DFT results

Crystal  Symmetry  Functional  Result
ScZr2Fe  Pnma  r2SCAN meta-GGA  mean Bader atomic volume of scandium 13.2 Å3; mean Bader atomic volume of zirconium 21.9 Å3; mean Bader atomic volume of iron 24.8 Å3
Cs3 Np1 Se4  Cmmm  r2SCAN+rVV10  average Bader charge of Cs 0.77 e; average Bader charge of Np 1.90 e; average Bader charge of Se -1.06 e
Al2 Sr1 Te4  I4/m  r2SCAN+rVV10  EFG V$_{zz}$ (Sr) 11.4 ×10²¹ V/m²; EFG asymmetry parameter η at the Sr site 0.00; modulus of the strontium nuclear quadrupole coupling e²Qq/h 83.9 MHz; highest ν$_{NQR}$(Sr) 14.0 MHz; EFG V$_{zz}$ (Al) -0.183 ×10²¹ V/m²; EFG asymmetry parameter η at the Al site 0.00
C6H14N4  C2/c  r2SCAN+rVV10  theoretical E$_{g}$^dir 3.38 eV
ordered Hf$_{0.5}$Ti$_{0.5}$O$_{2}$  I4$_{1}$md  r2SCAN meta-GGA  electron eff. mass (ab plane) 2.7 m₀; effective mass of electrons along the crystallographic c axis 3.9 m₀
Pr1 Se1 Te2  Cmcm  r2SCAN+rVV10  R(450 nm) 39 %; R(550 nm) 52 %; R(633 nm) 68 %; R(650 nm) 68 %
Cd1 Cs2 H1 P1  P2$_{1}$/m  r2SCAN+rVV10  EFG V$_{zz}$ (Cd) 29.3 ×10²¹ V/m²; EFG asymmetry parameter η at the Cd site 0.30; EFG V$_{zz}$ (P) 3.41 ×10²¹ V/m²; EFG asymmetry parameter η at the P site 0.78; EFG V$_{zz}$ (H) 0.43 ×10²¹ V/m²; EFG asymmetry parameter η at the H site 0.11
Sc3AgC  Pm-3m  r2SCAN meta-GGA  volume 18 Å3/atom